Computed values

When ZrSiBaOx glass (Zr:Si:Ba = 63:23:14) is calculated with r2SCAN+rVV10 (remark: a learned potential made the glass), the Cahill–Pohl κ_min at 300 K is 0.93 W/(m K), the high-temperature minimum thermal conductivity (Cahill model) is 1.0 W/(m K), the longitudinal elastic wave speed is 5.23 km s⁻¹ and the S-wave velocity is 2.78 km s⁻¹. When zirconium silicon hafnium oxide glass (Zr₀.₅₇Si₀.₂₆Hf₀.₁₇O₂) is calculated with r2SCAN+rVV10 (remark: a learned potential made the glass), the Cahill–Pohl κ_min at 300 K is 1.0 W/(m K), the high-temperature minimum thermal conductivity (Cahill model) is 1.2 W/(m K), the longitudinal elastic wave speed is 5.61 km s⁻¹ and the S-wave velocity is 2.99 km s⁻¹. We ran r2SCAN+rVV10 on amorphous Sb27In9Se54S10 (remark: a learned potential made the glass; its conductivities tend to be high) and found that its Cahill–Pohl κ_min at 300 K is 0.29 W/(m K), its high-temperature minimum thermal conductivity (Cahill model) is 0.29 W/(m K), its longitudinal elastic wave speed is 2.38 km s⁻¹ and its S-wave velocity is 1.32 km s⁻¹. We ran r2SCAN+rVV10 on amorphous Al50Hf50 oxynitride with 50% N (remark: a learned potential made the glass) and found that its Cahill–Pohl κ_min at 300 K is 1.1 W/(m K), its high-temperature minimum thermal conductivity (Cahill model) is 1.2 W/(m K), its longitudinal elastic wave speed is 5.59 km s⁻¹ and its S-wave velocity is 3.02 km s⁻¹. We ran r2SCAN+rVV10 on amorphous Si52Li23B16La9 oxide (remark: a learned potential made the glass) and found that its Cahill–Pohl κ_min at 300 K is 0.97 W/(m K), its high-temperature minimum thermal conductivity (Cahill model) is 1.1 W/(m K), its longitudinal elastic wave speed is 5.08 km s⁻¹ and its S-wave velocity is 2.78 km s⁻¹. When Hf-Sc-O-N glass (cation ratio Hf:Sc = 85:15, N/(N+O) = 0.5) is calculated with r2SCAN+rVV10 (remark: a learned potential made the glass), the Cahill–Pohl κ_min at 300 K is 0.92 W/(m K), the high-temperature minimum thermal conductivity (Cahill model) is 1.0 W/(m K), the longitudinal elastic wave speed is 4.98 km s⁻¹ and the S-wave velocity is 2.56 km s⁻¹. When Si:H glass (22 at.% H, 2.140 g/cm3) is calculated with r2SCAN+rVV10 (remark: a learned potential made the glass), the Cahill–Pohl κ_min at 300 K is 1.1 W/(m K), the high-temperature minimum thermal conductivity (Cahill model) is 1.3 W/(m K), the longitudinal elastic wave speed is 7.14 km s⁻¹ and the S-wave velocity is 4.09 km s⁻¹. When YZrSiHfOx glass (Y:Zr:Si:Hf = 66:18:9:7) is calculated with r2SCAN+rVV10 (remark: a learned potential made the glass), the Cahill–Pohl κ_min at 300 K is 0.97 W/(m K), the high-temperature minimum thermal conductivity (Cahill model) is 1.1 W/(m K), the longitudinal elastic wave speed is 5.56 km s⁻¹ and the S-wave velocity is 2.88 km s⁻¹. We ran r2SCAN+rVV10 on amorphous Ge36Te39S25 (remark: a learned potential made the glass; its conductivities tend to be high) and found that its Cahill–Pohl κ_min at 300 K is 0.30 W/(m K), its high-temperature minimum thermal conductivity (Cahill model) is 0.30 W/(m K), its longitudinal elastic wave speed is 2.51 km s⁻¹ and its S-wave velocity is 1.41 km s⁻¹. We ran r2SCAN+rVV10 on HfAlMgOx glass (Hf:Al:Mg = 57:24:19) (remark: a learned potential made the glass) and found that its Cahill–Pohl κ_min at 300 K is 1.0 W/(m K), its high-temperature minimum thermal conductivity (Cahill model) is 1.2 W/(m K), its longitudinal elastic wave speed is 5.44 km s⁻¹ and its S-wave velocity is 2.89 km s⁻¹. We ran r2SCAN+rVV10 on amorphous Si59N36C5 at 2.618 g/cm³ (remark: a learned potential made the glass) and found that its Cahill–Pohl κ_min at 300 K is 1.4 W/(m K), its high-temperature minimum thermal conductivity (Cahill model) is 1.8 W/(m K), its longitudinal elastic wave speed is 8.76 km s⁻¹ and its S-wave velocity is 5.18 km s⁻¹. We ran r2SCAN+rVV10 on amorphous Ge30As21Se49 (remark: a learned potential made the glass; its conductivities tend to be high) and found that its Cahill–Pohl κ_min at 300 K is 0.33 W/(m K), its high-temperature minimum thermal conductivity (Cahill model) is 0.33 W/(m K), its longitudinal elastic wave speed is 2.61 km s⁻¹ and its S-wave velocity is 1.46 km s⁻¹.